According to r2SCAN, with independent particles, Co8Sn [I4/mmm, no. 139] has an imaginary part of the film's refractive index at 248 nm of 1.89 and an optical constant n of the film at a wavelength of 248 nm of 1.36.

According to r2SCAN with the gap of HSE06, with independent particles, PbBi4Ta2O11Te [Pmc21, no. 26] has an imaginary part of the film's refractive index at 248 nm of 1.44 and an optical constant n of the film at a wavelength of 248 nm of 2.78.

According to r2SCAN+U with the gap of HSE06, with independent particles, mcconnellite (cuprous chromite) has an imaginary part of the film's refractive index at 248 nm of 1.20 and an optical constant n of the film at a wavelength of 248 nm of 2.69.

According to r2SCAN, with independent particles, CuMnS2 [I-42d, no. 122] has an imaginary part of the film's refractive index at 248 nm of 0.49 and an optical constant n of the film at a wavelength of 248 nm of 2.37.

According to r2SCAN with the gap of HSE06, with independent particles, Cs4MgZn5Te8 [P-42m] has an imaginary part of the film's refractive index at 248 nm of 1.52 and an optical constant n of the film at a wavelength of 248 nm of 2.80.

At the r2SCAN+D4, with independent particles level, hexagonal Sb2Te shows an imaginary part of the film's refractive index at 248 nm of 2.01 and an optical constant n of the film at a wavelength of 248 nm of 0.95.

At the r2SCAN with the gap of HSE06, with independent particles level, NaLa2BiSeS [R3m, no. 160] shows an imaginary part of the film's refractive index at 248 nm of 1.33 and an optical constant n of the film at a wavelength of 248 nm of 2.76.

According to r2SCAN, with independent particles, Pd7Se2 [P21/c, no. 14] has an imaginary part of the film's refractive index at 248 nm of 1.93 and an optical constant n of the film at a wavelength of 248 nm of 1.63.

According to r2SCAN with the gap of HSE06, with independent particles, RbPbTiTaS6 [P21/m, no. 11] has an imaginary part of the film's refractive index at 248 nm of 1.40 and an optical constant n of the film at a wavelength of 248 nm of 2.51.

At the r2SCAN+rVV10 with the gap of HSE06, with independent particles level, Cs2MgTe2 [Ibam, no. 72] shows an imaginary part of the film's refractive index at 248 nm of 1.34 and an optical constant n of the film at a wavelength of 248 nm of 2.76.

According to r2SCAN, with independent particles, Gd2Ir3Zn [R-3m] has an imaginary part of the film's refractive index at 248 nm of 2.22 and an optical constant n of the film at a wavelength of 248 nm of 1.74.

At the r2SCAN+U with the gap of HSE06, with independent particles level, LiCuO2 [C2/m] shows an imaginary part of the film's refractive index at 248 nm of 1.87 and an optical constant n of the film at a wavelength of 248 nm of 1.88.